First-principles data

At the HSE06-D3(BJ)//r2SCAN+rVV10 level, the reaction [C2H3O2]* + Ru(dmbd)(CO)3 → [C2H3O2]Ru(dmbd)(CO)2* + CO (Ru(dmbd)(CO)3 = tricarbonyl(2,3-dimethylbutadiene)ruthenium) at a full inhibitor layer of acetic acid (bound by AcOH + OH* → C2H3O2* + H2O; 0.7 per nm²) on SiOCH, modeled as methylated amorphous SiO$_{2}$ with 2.8 Si-CH$_{3}$ and 1.4 OH per nm² (cell footprint 1.45 nm²) (remark: not checked against measurements; from a constrained structure, not a true saddle; one patch of a glass that a learned potential made; the slab may have a lower form) shows an apparent activation energy relative to the separated reactants of 1.28 eV and a ΔE‡ (from the adsorbed state) of 1.96 eV.